First-principles data

Task: estimate the PBEsol result for Ge2Sr [#164].
Answer: phonon-limited resistivity at 300 K along the best direction 37.14 μΩ cm, ratio of the highest to the lowest resistivity by direction 2.75, phonon-limited resistivity at 77 K by Ziman's formula 8.40 μΩ cm, rise of the phonon-limited resistivity with temperature at 300 K 0.36 % per K, Drude lifetime of the electrons at 300 K 22.6 fs and plasma energy in PBEsol 2.14 eV

Task: estimate the PBEsol result for L12 Al3Lu [#221].
Answer: phonon-limited resistivity at 300 K along the best direction 7.40 μΩ cm, ratio of the highest to the lowest resistivity by direction 1.00, phonon-limited resistivity at 77 K by Ziman's formula 0.82 μΩ cm, rise of the phonon-limited resistivity with temperature at 300 K 0.39 % per K, Drude lifetime of the electrons at 300 K 17.8 fs and plasma energy in PBEsol 6.10 eV

Task: estimate the r²SCAN result for AsSnTh [#129].
Answer: phonon-limited resistivity at 300 K along the best direction 31.48 μΩ cm, ratio of the highest to the lowest resistivity by direction 1.03, phonon-limited resistivity at 77 K by Ziman's formula in r2SCAN 6.46 μΩ cm, rise of the phonon-limited resistivity with temperature at 300 K in r2SCAN 0.35 % per K, Drude lifetime of the electrons at 300 K in r2SCAN 6.2 fs and plasma energy in r2SCAN 4.96 eV

Task: estimate the PBEsol result for C2CoY [#38].
Answer: phonon-limited resistivity at 300 K along the best direction 40.65 μΩ cm, ratio of the highest to the lowest resistivity by direction 1.49 and resistivity at 300 K of a square wire 8 nm wide 62.4 μΩ cm

Task: estimate the PBEsol result for CSZr2 MAX phase [#194].
Answer: phonon-limited resistivity at 300 K along the best direction 11.23 μΩ cm, ratio of the highest to the lowest resistivity by direction 1.77 and resistivity at 300 K of a square wire 8 nm wide 35.9 μΩ cm

Task: estimate the PBEsol result for SrNiPF [P4/nmm].
Answer: phonon-limited resistivity at 300 K along the best direction 34.80 μΩ cm, ratio of the highest to the lowest resistivity by direction 550.91 and resistivity at 300 K of a square wire 8 nm wide 45.6 μΩ cm

Q: What does PBEsol give for Be2Pd3Sr [#191]?
A: The phonon-limited resistivity at 300 K along the best direction is 4.70 μΩ cm, the ratio of the highest to the lowest resistivity by direction is 3.55, the phonon-limited resistivity at 77 K by Ziman's formula is 1.38 μΩ cm, the rise of the phonon-limited resistivity with temperature at 300 K is 0.387 % per K, the Drude lifetime of the electrons at 300 K is 19.8 fs and the plasma energy in PBEsol is 5.23 eV.

Task: estimate the PBEsol result for O3RbW [#221].
Answer: phonon-limited resistivity at 300 K along the best direction 6.98 μΩ cm, ratio of the highest to the lowest resistivity by direction 1.00 and resistivity at 300 K of a square wire 8 nm wide 16.6 μΩ cm